Computed values

| crystal | symmetry | case | functional | remark | ΔE_sub [eV] |
|---|---|---|---|---|---|
| K2TiSnO6 | P4mm, no. 99 | In dopant on a Sn site (In_{Sn}), 1-in-4 replacement | DFT-r2SCAN | doubtful | 2.11 |
| PtPd3Al3Si | R3, no. 146 | Ga dopant on a Pt site (Ga_{Pt}), 1-in-4 replacement | DFT-HSE06 | doubtful: it includes the strain energy of another functional's geometry | 3.46 |